First-principles data

KNaMnSb (space group No. 11) was studied in DFT-PBE, where its magnetic moment equals 0.00 μB/atom.
Cr<sub>2</sub>SbTe (space group No. 187) was studied in AM05, where its magnetic moment equals 1.46 μB/atom.